Calculated properties

The (110) face of thortveitite-type In<sub>2</sub>Ge<sub>2</sub>O<sub>7</sub> [C2/m, #12] was studied in r2SCAN+rVV10, where its surface energy per unit area equals 1.14 J/m^2.
Within r2SCAN, a neutral S vacancy in Ca4Ga2As2S3 [R-3m] (S-rich) is found to have an energy of formation of 5.33 eV.
Within HSE06 (on a learned potential's structures, which DFT didn't relax again where its forces were small, with any size correction from that potential's own relaxations, and in HSE06's lattice), SiC [P-6m2, #187] (ion: Cu, by: interstitial, directions: 1) is found to have an E<sub>m</sub> (Cu_i, lowest-barrier path, HSE06) of 0.99 eV.
Pb<sub>8</sub>Cr<sub>7</sub>SiO<sub>32</sub> [P1, #1] was studied in r2SCAN, where its theoretical density equals 6.03 g/cm3, its formation energy with respect to competing phases equals 44 meV atom⁻¹ and its crystal binding energy relative to isolated atoms equals 4.72 eV per atom.
The (001) face of Ta<sub>2</sub>CoAu [P4/nmm, #129] was studied in r2SCAN, where its work function φ equals 4.39 eV.
TlAg<sub>3</sub>CdTiO<sub>6</sub> [P-6c2, #188] was studied in r2SCAN (remark: no self-trapped carrier was found), where its energy gain on self-trapping of an excess electron equals 0.00 eV.
LiLu(CN<sub>2</sub>)<sub>2</sub> [Pbcn, #60] was studied in r2SCAN+rVV10, where its total magnetic moment per atom equals 0.00 μB/atom.
Within r2SCAN, the (100) surface of Sr2LuNbO6 [P21/c] is found to have a surface energy per unit area of 1.26 J/m^2.
Within HSE06 with spin-orbit coupling where it matters, at 300 K, CuAl3P2Se2 [Pmc21] (carriers: holes) is found to have a HSE06 hole DOS mass of 1.38 m_0.
Within r2SCAN, Cu<sub>2</sub>Ge<sub>2</sub>WSe<sub>4</sub>S<sub>4</sub> [P-42m, #111] is found to have a bulk modulus K of 23 GPa.
Na<sub>3</sub>MoO<sub>5</sub> [P4<sub>2</sub>/ncm, #138] was studied in r2SCAN+U (remark: the magnetic order is undecided), where its total magnetic moment per atom equals 0.11 μB/atom.
Within r2SCAN, Co14Ni [P42/mnm] is found to have a modulus of rigidity of 68 GPa and a modulus of elasticity of 183 GPa.
Within r2SCAN, La<sub>2</sub>UO<sub>6</sub> [C2/m, #12] is found to have a cell volume per atom of 14.2 Å³/atom.
HfInB [P-3m1, #164] was studied in r2SCAN+rVV10, where its calculated electronic band gap equals 0.00 eV.
Within r2SCAN, Sc<sub>2</sub>Ru<sub>4</sub>SnTe [P4/mmm, #123] is found to have a cell volume per atom of 16.0 Å³/atom.
Within r2SCAN, V<sub>Sr</sub> (q = 0) in NaSr<sub>2</sub>Ir<sub>6</sub>B<sub>6</sub> [Fddd, #70] (in the strontium-rich limit) is found to have an energy of formation of 3.73 eV.
NaTa<sub>2</sub>N<sub>3</sub> [P6<sub>3</sub>/mmc, #194] was studied in r2SCAN, where its largest atom-resolved magnetic moment equals 0.12 μB, its J<sub>s</sub> equals 0.00 T, its magnitude of the spin polarisation of the Fermi-level density of states equals 0.00 % and its energy of the lowest non-ferromagnetic order relative to the ferromagnetic state equals -6 meV per magnetic atom.
Ba<sub>9</sub>W<sub>7</sub>O<sub>27</sub> [R-3m, #166] was studied in r2SCAN, where its formation energy from the elements equals -2.80 eV per atom.
BaSr(TeO<sub>3</sub>)<sub>2</sub> [P2<sub>1</sub>, #4] was studied in HSE06, where its calculated minimum direct energy gap equals 5.08 eV.
Rb<sub>3</sub>ScAs<sub>2</sub> [Ibam, #72] was studied in r2SCAN, where its cell volume per atom equals 37.2 Å³/atom.
Within r2SCAN+rVV10, MgNi<sub>4</sub>Th<sub>6</sub>N<sub>11</sub> [Immm, #71] (remark: the magnetic order is undecided) is found to have a total magnetic moment per atom of 0.01 μB/atom.
Within phonons alone in PBEsol, at 300 K, K<sub>2</sub>Sc<sub>6</sub>Te<sub>9</sub> [P-62m, #189] is found to have an electronic mean free path ℓ at T = 300 K of 6.7 nm.
Within r2SCAN, CaB<sub>2</sub>O<sub>4</sub> [Pbcn, #60] is found to have a mean specific surface energy of the Wulff polyhedron of 0.66 J/m^2, a Wulff area ratio A<sub>hkl</sub>/A<sub>total</sub> for the dominant form of 37 %, a particle flatness (Wulff model) of 1.72, an elongation of the equilibrium crystal shape of 1.13, a sphericity of the Wulff shape of 0.83 and a ΔE<sub>f</sub> (5 nm particle) of -2.848 eV per atom.
Within r2SCAN, ilmenite-type ZnMnO<sub>3</sub> is found to have a calculated electronic band gap of 2.08 eV.